We ran HSE06 ΔSCF on r²SCAN+rVV10 geometries on an I atom (in I3Ti; bonded to Ti) of reacted TiI4 (split into I3Ti (on O and Zr) and I (on Zr)) on bare monoclinic-phase ZrO$_{2}$ ($\bar{1}$11) substrate (coverage 0.75 × 10¹⁴ cm⁻²) (remark: its lab check passed, but had no case like this; other products may be lower) and found that its I 3d5/2 BE (vs. E$_{vac}$ of the adsorbate-free surface, one-point calibration to experiment) is 624.00 eV.